With DFT (LDA), we obtain for TiO₂:La,F (rutile, 2 La_Ti + 2 F_O in 8 f.u.) (lowest in energy of the arrangements tried, relaxed to σij = 0, P1 space group, indexed on the ideal rutile cell with a ≤ b) (remark: the same calculation in PBEsol on the r2SCAN+rVV10 structure missed its lab check; the rutile cell is partly reconstructed) a high-frequency dielectric constant along a of 4.86, an electronic dielectric constant ε∞ along b of 5.06 and a high-frequency dielectric constant along c of 5.58.